Computed values

## MgV2O6 [C2/m], (010) surface, 5.2 Å film
HSEsol results
ionisation energy: 8.85 eV

## GeSb4SnTe8 [C2/m], atomically thin sheet, 2-layer slab
HSE06@PBE results
ionisation energy: 4.66 eV